beta-gallium oxide, Li–Li defect pair (Li_Ga–Liᵢ), charge 0, spin 1/2, on the Ga site with 4 O at a mean 1.84 Å, about C1 symmetry, nucleus: Ga with 4 O at 1.82 to 1.87 Å, 3.26 Å from the atom with the most spin by DD-PBE0 on HSE06 geometries (remark: a lower, rearranged state exists; the sign means little, as η is near 1) => ⁶⁹Ga quadrupole coupling constant 16.1 MHz
wurtzite gallium nitride (P6₃mc, no. 186), Ga-site Re, charge +3, spin 1/2, about Cs symmetry, nucleus: Ga with 4 N at 1.92 to 2.08 Å, 3.28 Å from the atom with the most spin, mean of 2 alike by DD-PBE0 on HSE06 geometries => ⁶⁹Ga quadrupole coupling constant 41.2 MHz, site spin magnetisation (Voronoi-cell integration) 0.011 electrons